TaW2 in Cmcm | r²SCAN | mean atoms-in-molecules (AIM) basin volume for Ta 14.4 Å3 | mean atoms-in-molecules (AIM) basin volume for W 17.5 Å3
Rb3WF6 in P4/mnc | r2SCAN+U | mean atoms-in-molecules (AIM) basin volume for Rb 26.8 Å3 | mean atoms-in-molecules (AIM) basin volume for W 13.9 Å3 | mean atoms-in-molecules (AIM) basin volume for F 17.0 Å3